First-principles data

Formula & Symmetry & Method & Remark & Result \\
\hline
TbH2I & R-3m & r2SCAN+rVV10 & 4f levels left out & calculated least direct gap 2.24 eV; calculated band gap with spin-orbit coupling 1.86 eV; calculated least direct gap with spin-orbit coupling 2.17 eV \\
ordered Mg0.5Zn0.5Zr3 & Pm-3 & r2SCAN & - & mean Bader charge (Mg) 1.40 e; mean Bader charge (Zr) 0.01 e; mean Bader charge (Zn) -1.49 e \\